Task: estimate the SOGGA result for Hf substituting for Ti in TiNb6Ga (space group Amm2) (1 in 4) (remark: doubtful: it includes the strain energy of another functional's geometry).
Answer: substitution energy 0.17 eV

Q: What does rev-vdW-DF2 give for Sb substituting for Nb in C15 NbCr2 (space group Fd-3m) (1 in 8) (remark: doubtful: it includes the strain energy of another functional's geometry)?
A: The substitution energy is 0.76 eV.

Q: What does r²SCAN+SOC give for a substitutional Au impurity at the Nb site (6-fold site) in Nb3B2 (space group P4/mbm, #127) (1-in-18 replacement) (remark: doubtful: it includes the strain energy of another functional's geometry)?
A: The substitution energy is 3.97 eV.

Task: estimate the DFT-HSE06 result for Au substituting for Co in Co2AlSi2 (space group P-3m1) (1 in 12).
Answer: substitution energy 1.41 eV